{"compound": "InAlP2 (P-4m2) with Be on 6.25% of the Al sites (6.8×10²⁰ cm⁻³)", "system": "ordered alloy, periodic array of neutral dopants, at the undoped r2SCAN lattice, no spin-orbit coupling", "method": "LAK on r2SCAN geometries", "remark": "not checked against measurements", "Fermi level below the valence band edge (undoped host with as many holes in jellium) [eV]": 0.199}
{"compound": "heavily doped InSb (F-43m) with 3.12% substitution of Sb by Si ([Si] = 4.5×10²⁰ cm⁻³)", "system": "neutral dopants in a periodic supercell, lattice constants fixed at the undoped r2SCAN+rVV10 values, without SOC", "method": "LAK on r2SCAN geometries", "remark": "not checked against measurements", "Fermi level below the valence band edge [eV]": 0.196, "Fermi level below the conduction band edge [eV]": 0.541}
{"compound": "γ-InSe (R3m) with Cd on 2% of the In sites (3.4×10²⁰ cm⁻³)", "system": "bulk layered crystal, periodic array of neutral dopants, site beside 3 Se and 1 In (in its layer's upper half, along z), at the undoped r2SCAN+rVV10 lattice, site symmetry 3m, no spin-orbit coupling", "method": "r2SCAN on r2SCAN+rVV10 geometries", "remark": "not checked against measurements; another form is close in energy, and other methods may prefer it", "Fermi level below the valence band edge [eV]": 0.226, "Fermi level below the conduction band edge [eV]": 1.028}
{"compound": "crystalline germanium (Fd-3m) doped to 1.4×10²¹ cm⁻³ with substitutional cadmium (3.12 atomic percent)", "system": "non-SOC calculation, ordered array of neutral impurities, host at its undoped r2SCAN lattice constants, conduction band edge defined at L", "method": "HSE06 on r2SCAN geometries", "remark": "not checked against measurements", "Fermi level below the valence band edge (undoped host with as many holes in rigid bands) [eV]": 0.726, "density of states at the Fermi level (undoped host with as many holes in rigid bands) [per eV per cm³]": 6.8e+21}
{"compound": "2H-MoTe2 (P63/mmc) substitutionally doped with arsenic to 2.6×10²⁰ cm⁻³ (1% of the tellurium sites)", "system": "periodically doped bulk layered solid, neutral dopants, cell held at the pristine r2SCAN+rVV10 size and shape, no spin-orbit interaction", "method": "LAK on r2SCAN+rVV10 geometries", "remark": "not checked against measurements", "Fermi level below the valence band edge (undoped host with as many holes in rigid bands) [eV]": 0.081, "density of states at the Fermi level (undoped host with as many holes in rigid bands) [per eV per cm³]": 5.9e+21}
{"compound": "heavily doped SiGe (F-43m) with 3.12% substitution of Si by Zn ([Zn] = 7.3×10²⁰ cm⁻³)", "system": "non-SOC calculation, ordered alloy host at its undoped r2SCAN lattice constants, periodic neutral impurity array", "method": "HSE06 on r2SCAN geometries", "remark": "not checked against measurements; the band is ill-defined at some k-points; the Fermi level is uncertain", "Fermi level below the valence band edge [eV]": 0.395, "Fermi level below the conduction band edge [eV]": 1.253}
{"compound": "GaAlAs2 (P-4m2) at a substitutional Zn doping level of 1.4×10²¹/cm³ (12.5% of Ga positions)", "system": "non-SOC calculation, ordered alloy host at its undoped r2SCAN lattice constants, periodic neutral impurity array", "method": "LAK on r2SCAN geometries", "remark": "not checked against measurements", "Fermi level below the valence band edge (undoped host with as many holes in rigid bands) [eV]": 0.285, "density of states at the Fermi level (undoped host with as many holes in rigid bands) [per eV per cm³]": 7.7e+21}
{"compound": "Zn-doped GaP (F-43m, 6.25% of Ga sites substituted, 1.5×10²¹ cm⁻³)", "system": "periodically repeated neutral dopants, lattice constants fixed at the undoped r2SCAN values, no SOC", "method": "HSE06 on r2SCAN geometries", "remark": "not checked against measurements", "Fermi level below the valence band edge (undoped host with as many holes in rigid bands) [eV]": 0.341, "density of states at the Fermi level (undoped host with as many holes in rigid bands) [per eV per cm³]": 7.1e+21}
{"compound": "heavily doped GaSb (F-43m) with 3.12% substitution of Ga by Ca ([Ca] = 5.5×10²⁰ cm⁻³)", "system": "periodic charge-neutral dopants, lattice of the undoped crystal from vdW-corrected r2SCAN (rVV10), site point group 3m, no spin-orbit coupling", "method": "LAK on r2SCAN geometries", "remark": "not checked against measurements; another form is close in energy, and other methods may prefer it", "Fermi level below the valence band edge [eV]": 0.220, "Fermi level below the conduction band edge [eV]": 0.923}
{"compound": "heavily doped AlAs (F-43m) with 1.56% substitution of Al by Be ([Be] = 3.4×10²⁰ cm⁻³)", "system": "periodically repeated neutral dopants, lattice constants fixed at the undoped r2SCAN values, no SOC", "method": "TASK on r2SCAN geometries", "remark": "not checked against measurements", "Fermi level below the valence band edge (undoped host with as many holes in jellium) [eV]": 0.091}
{"compound": "γ-InSe:P (R3m) with 3.12% of Se replaced by P (5.3 × 10^20 cm^-3)", "system": "3D bulk layered phase, charge-neutral ordered dopants, site bonded to 3 In, lower half of its layer along z, undoped r2SCAN+rVV10 cell, 3m dopant site, no spin-orbit", "method": "r2SCAN on r2SCAN+rVV10 geometries", "remark": "not checked against measurements; another form is close in energy, and other methods may prefer it", "Fermi level below the valence band edge [eV]": 0.279, "Fermi level below the conduction band edge [eV]": 1.017}
{"compound": "Zn-doped SiGe (F-43m, 6.25% of Si sites substituted, 1.5×10²¹ cm⁻³)", "system": "non-SOC calculation, ordered alloy host at its undoped r2SCAN lattice constants, periodic neutral impurity array", "method": "DFT-r2SCAN", "remark": "not checked against measurements", "Fermi level below the valence band edge (undoped host with as many holes in rigid bands) [eV]": 0.673, "density of states at the Fermi level (undoped host with as many holes in rigid bands) [per eV per cm³]": 7.8e+21}
{"compound": "InSb (F-43m) with Cd on 3.12% of the In sites (4.5×10²⁰ cm⁻³)", "system": "periodic array of neutral dopants, at the undoped r2SCAN+rVV10 lattice, no spin-orbit coupling", "method": "TASK on r2SCAN geometries", "remark": "not checked against measurements", "Fermi level below the valence band edge [eV]": 0.205, "Fermi level below the conduction band edge [eV]": 0.615}
{"compound": "SiGe (F-43m) with Cd on 3.12% of the Ge sites (7.3×10²⁰ cm⁻³)", "system": "ordered alloy, periodic array of neutral dopants, at the undoped r2SCAN lattice, no spin-orbit coupling", "method": "DFT-r2SCAN", "remark": "not checked against measurements", "Fermi level below the valence band edge (undoped host with as many holes in rigid bands) [eV]": 0.451, "density of states at the Fermi level (undoped host with as many holes in rigid bands) [per eV per cm³]": 5.5e+21}
{"compound": "CdTe (F-43m) with Na on 6.25% of the Cd sites (9.0×10²⁰ cm⁻³)", "system": "periodic array of neutral dopants, at the undoped r2SCAN+rVV10 lattice, no spin-orbit coupling", "method": "HSE06 on r2SCAN geometries", "remark": "not checked against measurements", "Fermi level below the valence band edge [eV]": 0.188, "Fermi level below the conduction band edge [eV]": 1.842}
{"compound": "P-4m2 Si3Ge with 7.5×10²⁰ Tl atoms/cm³ occupying 6.25% of the Ge positions", "system": "non-SOC calculation, ordered alloy host at its undoped r2SCAN lattice constants, periodic neutral impurity array", "method": "DFT-r2SCAN", "remark": "not checked against measurements", "Fermi level below the valence band edge (undoped host with as many holes in rigid bands) [eV]": 0.285, "density of states at the Fermi level (undoped host with as many holes in rigid bands) [per eV per cm³]": 4.4e+21}
{"compound": "P-4m2 Si3Ge with 3.8×10²⁰ In atoms/cm³ occupying 3.12% of the Ge positions", "system": "non-SOC calculation, ordered alloy host at its undoped r2SCAN lattice constants, periodic neutral impurity array", "method": "TASK on r2SCAN geometries", "remark": "not checked against measurements", "Fermi level below the valence band edge (undoped host with as many holes in rigid bands) [eV]": 0.209, "density of states at the Fermi level (undoped host with as many holes in rigid bands) [per eV per cm³]": 3e+21}
{"compound": "2H-MoSe2 (P63/mmc) substitutionally doped with antimony to 3.2×10²⁰ cm⁻³ (1% of the selenium sites)", "system": "periodically doped bulk layered solid, neutral dopants, cell held at the pristine r2SCAN+rVV10 size and shape, no spin-orbit interaction", "method": "r2SCAN on r2SCAN+rVV10 geometries", "remark": "not checked against measurements", "Fermi level below the valence band edge (undoped host with as many holes in rigid bands) [eV]": 0.180, "density of states at the Fermi level (undoped host with as many holes in rigid bands) [per eV per cm³]": 2.7e+21}
{"compound": "BAs (F-43m) with Mg on 3.12% of the B sites (1.1×10²¹ cm⁻³)", "system": "periodic array of neutral dopants, at the undoped r2SCAN lattice, no spin-orbit coupling", "method": "HSE06 on r2SCAN geometries", "remark": "not checked against measurements", "Fermi level below the valence band edge (undoped host with as many holes in rigid bands) [eV]": 0.385, "density of states at the Fermi level (undoped host with as many holes in rigid bands) [per eV per cm³]": 4.7e+21}
{"compound": "heavily doped GaAs (F-43m) with 3.12% substitution of Ga by Hg ([Hg] = 6.9×10²⁰ cm⁻³)", "system": "periodically repeated neutral dopants, lattice constants fixed at the undoped r2SCAN values, no SOC", "method": "DFT-r2SCAN", "remark": "not checked against measurements", "Fermi level below the valence band edge (undoped host with as many holes in jellium) [eV]": 0.224}
{"compound": "cubic BN (F-43m) with C on 6.25% of the N sites (5.3×10²¹ cm⁻³)", "system": "periodic array of neutral dopants, at the undoped r2SCAN lattice, no spin-orbit coupling", "method": "HSE06 on r2SCAN geometries", "remark": "not checked against measurements", "Fermi level below the valence band edge (undoped host with as many holes in rigid bands) [eV]": 0.521, "density of states at the Fermi level (undoped host with as many holes in rigid bands) [per eV per cm³]": 1.6e+22}
{"compound": "InAlP2 (P-4m2) with 6.25% of the P sites occupied by Si (1.4×10²¹ cm⁻³)", "system": "non-SOC calculation, ordered alloy host at its undoped r2SCAN lattice constants, periodic neutral impurity array", "method": "DFT-r2SCAN", "remark": "not checked against measurements", "Fermi level below the valence band edge (undoped host with as many holes in rigid bands) [eV]": 0.297, "density of states at the Fermi level (undoped host with as many holes in rigid bands) [per eV per cm³]": 9.4e+21}
{"compound": "heavily doped ZnTe (F-43m) with 3.12% substitution of Te by As ([As] = 5.6×10²⁰ cm⁻³)", "system": "neutral dopants in a periodic supercell, lattice constants fixed at the undoped r2SCAN+rVV10 values, without SOC", "method": "LAK on r2SCAN geometries", "remark": "not checked against measurements", "Fermi level below the valence band edge (undoped host with as many holes in rigid bands) [eV]": 0.161, "density of states at the Fermi level (undoped host with as many holes in rigid bands) [per eV per cm³]": 5.2e+21}
{"compound": "heavily doped AlSb (F-43m) with 1.56% substitution of Sb by Ge ([Ge] = 2.7×10²⁰ cm⁻³)", "system": "neutral dopants in a periodic supercell, lattice constants fixed at the undoped r2SCAN+rVV10 values, without SOC", "method": "TASK on r2SCAN geometries", "remark": "not checked against measurements", "Fermi level below the valence band edge [eV]": 0.113, "Fermi level below the conduction band edge [eV]": 2.168}
{"compound": "heavily doped InAs (F-43m) with 1.56% substitution of In by Ca ([Ca] = 2.8×10²⁰ cm⁻³)", "system": "neutral dopants in a periodic supercell, lattice constants fixed at the undoped r2SCAN+rVV10 values, without SOC", "method": "TASK on r2SCAN geometries", "remark": "not checked against measurements", "Fermi level below the valence band edge (undoped host with as many holes in rigid bands) [eV]": 0.119, "density of states at the Fermi level (undoped host with as many holes in rigid bands) [per eV per cm³]": 3.6e+21}
{"compound": "heavily doped AlSb (F-43m) with 3.12% substitution of Al by Be ([Be] = 5.4×10²⁰ cm⁻³)", "system": "neutral dopants in a periodic supercell, lattice constants fixed at the undoped r2SCAN+rVV10 values, without SOC", "method": "DFT-r2SCAN", "remark": "not checked against measurements", "Fermi level below the valence band edge [eV]": 0.173, "Fermi level below the conduction band edge [eV]": 1.624}
{"compound": "2H-MoSe2 (P63/mmc) substitutionally doped with antimony to 6.7×10²⁰ cm⁻³ (2.08% of the selenium sites)", "system": "periodically doped bulk layered solid, neutral dopants, cell held at the pristine r2SCAN+rVV10 size and shape, no spin-orbit interaction", "method": "HSE06 on r2SCAN+rVV10 geometries", "remark": "not checked against measurements; the sampled k-points may miss some valleys", "Fermi level below the valence band edge (undoped host with as many holes in jellium) [eV]": 0.320}
{"compound": "P-4m2 GaAlAs2 with 3.4×10²⁰ Mg atoms/cm³ occupying 3.12% of the Ga positions", "system": "non-SOC calculation, ordered alloy host at its undoped r2SCAN lattice constants, periodic neutral impurity array", "method": "DFT-r2SCAN", "remark": "not checked against measurements", "Fermi level below the valence band edge (undoped host with as many holes in rigid bands) [eV]": 0.122, "density of states at the Fermi level (undoped host with as many holes in rigid bands) [per eV per cm³]": 4.7e+21}
{"compound": "P-4m2 InAlP2 with 6.8×10²⁰ Mg atoms/cm³ occupying 6.25% of the In positions", "system": "non-SOC calculation, ordered alloy host at its undoped r2SCAN lattice constants, periodic neutral impurity array", "method": "HSE06 on r2SCAN geometries", "remark": "not checked against measurements", "Fermi level below the valence band edge (undoped host with as many holes in rigid bands) [eV]": 0.219, "density of states at the Fermi level (undoped host with as many holes in rigid bands) [per eV per cm³]": 6.5e+21}
{"compound": "heavily doped InSb (F-43m) with 1.56% substitution of Sb by C ([C] = 2.3×10²⁰ cm⁻³)", "system": "neutral dopants in a periodic supercell, lattice constants fixed at the undoped r2SCAN+rVV10 values, without SOC", "method": "LAK on r2SCAN geometries", "remark": "not checked against measurements", "Fermi level below the valence band edge [eV]": 0.119, "Fermi level below the conduction band edge [eV]": 0.329}
{"compound": "heavily doped GaSb (F-43m) with 1.56% substitution of Sb by C ([C] = 2.7×10²⁰ cm⁻³)", "system": "neutral dopants in a periodic supercell, lattice constants fixed at the undoped r2SCAN+rVV10 values, without SOC", "method": "DFT-r2SCAN", "remark": "not checked against measurements", "Fermi level below the valence band edge [eV]": 0.154, "Fermi level below the conduction band edge [eV]": 0.556}
{"compound": "heavily doped InSb (F-43m) with 1.56% substitution of In by Mg ([Mg] = 2.3×10²⁰ cm⁻³)", "system": "neutral dopants in a periodic supercell, lattice constants fixed at the undoped r2SCAN+rVV10 values, without SOC", "method": "LAK on r2SCAN geometries", "remark": "not checked against measurements", "Fermi level below the valence band edge [eV]": 0.123, "Fermi level below the conduction band edge [eV]": 0.493}